Calculated properties

| formula | space group | case | method | remark | result |
|---|---|---|---|---|---|
| SnCaC2O6 | No. 148 | ε_biax = -1.5% in the (0001) plane | GW (G0W0@HSE06) | - | calculated electronic band gap 5.8 eV |
| In5B3As5Sb3 | R3m | - | PET-OMAD-S (machine-learned potential) | without LO-TO splitting | maximum zone-center phonon frequency (no LO-TO splitting) 596 cm⁻¹ |
| Sn6AuNi | No. 148 | - | DFT-PBEsol | without LO-TO splitting | maximum zone-center phonon frequency (no LO-TO splitting) 233 cm⁻¹ |
| Ga2Rh2U | No. 69 | - | DFT (r2SCAN) | - | total magnetic moment per atom 0.0 Bohr magnetons per atom |
| Hg7O3Cl2 | Pbcm | +2% biaxial strain in the (001) plane, other dimensions held | CHGNet 0.3.0 (machine-learned potential) | without LO-TO splitting | maximum zone-center phonon frequency (no LO-TO splitting) 447 cm⁻¹ |
| Mn5Fe2Pt3 | P4/mmm | - | PET-OMat-S (machine-learned potential) | doubtful: it relaxed to a cell whose proportions differ from the given one's by over 8% | Hill-averaged shear modulus GH 52.42 GPa; modulus of elasticity (Hill average) 137.2 GPa; elastic stiffness c11 150.4 GPa; elastic stiffness c12 88.75 GPa; elastic stiffness c13 112.8 GPa; elastic stiffness c33 152.8 GPa |
| AuCs5As2 | No. 166 | - | evGW0@PBEsol | - | calculated electronic band gap 1.6 eV |
| PdPt5 | C2/m | at 5 GPa | SG4 | - | D(E) averaged from about 0.2 eV below to about 0.2 eV above EF 1.710 states/eV per atom |
| PbSrSCl2 | No. 10 | - | DFT (LDA) | - | calculated minimum direct band gap 2.162 eV |
| GaNiPdAg | No. 47 | - | DFT (r2SCAN) | - | heat of formation -0.2 eV/atom |
| COSe | No. 160 | at the lattice parameters of COS | HSE06+D3 | - | calculated electronic band gap 5.1 eV |
| CuSrGe | No. 194 | - | hybrid DFT (HSE06) | - | elastic stiffness c33 88.49 GPa; elastic stiffness c44 29.84 GPa; Poisson's ratio (Hill) 0.407; longitudinal wave speed cL in a polycrystal 3.607 km s⁻¹; transverse acoustic velocity vT in polycrystalline form 1.430 km s⁻¹; elastic Debye temperature θD 167.6 K |
| AlAu4Mg3 | No. 139 | - | SG4 | - | heat of formation -0.5 eV/atom |
| PdSrAs2O6 | No. 160 | - | DFT-PBEsol | - | heat of formation -1.3 eV/atom |
| SnPu | No. 225 | - | hybrid DFT (HSE06) | not the ground state | calculated electronic band gap 0.0 eV |
| ScYLi2Te4 | No. 74 | - | BLYP | - | CBM effective mass 0.45 m₀ |
| GaCoInF6 | No. 5 | - | DFT (r2SCAN) | - | total magnetic moment per atom 0.3 Bohr magnetons per atom |
| Al2Au3PdZr2 | No. 156 | - | DFT (LDA) | doubtful: it includes the strain energy of another functional's geometry | heat of formation -0.7 eV/atom |
| Fe9Hf2Sc | No. 166 | - | PET-OMat-S (machine-learned potential) | - | Hill-averaged shear modulus GH 68.00 GPa; modulus of elasticity (Hill average) 170.9 GPa; elastic stiffness c11 211.2 GPa; elastic stiffness c12 71.96 GPa; elastic stiffness c13 63.53 GPa; elastic stiffness c33 232.5 GPa |
| GaAg2In6 | No. 164 | at the lattice parameters of Mg6Ag2Ga | revTPSS | - | D(E) averaged from about 0.2 eV below to about 0.2 eV above EF 0.338 states/eV per atom |
| InAl5As3Bi3 | No. 156 | - | DFT-PBEsol | - | lowest Γ-point phonon frequency excluding acoustic modes (imaginary reported as negative) 24.53 cm⁻¹ |
| CdSrRb2P2 | No. 115 | - | PET-OMAD-S (machine-learned potential) | without LO-TO splitting | maximum zone-center phonon frequency (no LO-TO splitting) 267 cm⁻¹ |
| Y5LaAs6 | No. 12 | ε_biax = +2% in the (010) plane | PET-MAD-S 1.6 (machine-learned potential) | - | atomic volume 26 Å3/atom |
| InSbP2O8 | No. 12 | - | WC | doubtful: it includes the strain energy of another functional's geometry | heat of formation -1.8 eV/atom |